Simulation summary

Crystal & Case & Functional & Remark & BE(Pd 3d5/2) relative to the Fermi edge with single-line experimental calibration [eV] & Pd 3d5/2 relative binding energy (substrate line set to zero) [eV] & Initial-state contribution to the substrate-referenced palladium 3d5/2 binding-energy shift [eV] & Final-state (screening) contribution to the Pd 3d5/2 binding energy shift from the substrate line [eV] \\
\hline
bare Pd(111) & surface Pd atom (bonded to 9 Pd, and to Hf of the adsorbate; level with the adsorbate-free surface's top heavy atom; one of 3 alike) beside intact adsorbed HfCl4, coverage 0.95 per nm² & r2SCAN ΔSCF on r2SCAN+rVV10 geometries & its lab check passed, but had no case like this & 335.28 & 0.19 & -0.26 & 0.45 \\